Simulation summary

PET-OMAD-S (machine-learned potential) run on ordered CaAs0.5P2.5 (space group Cm) finished: heat of formation = -0.6 eV per atom